* LiBaScTeO6 (space group F-43m): r²SCAN calculated bandgap 1.83 eV
* Gd2O3 (space group P-3m1), on the lattice of La2O3: LDA (VWN) calculated bandgap 2.30 eV [lab value: unstrained Gd2O3 (Ia-3): band gap = 5.3 eV (approximate)]
* RuNiAl2 (space group No. 139): vdW-DF-cx calculated bandgap 0.00 eV
* Sn4SSe2Te (space group No. 25), (001) plane strained biaxially by -2%: GGA-PBEsol calculated bandgap 0.00 eV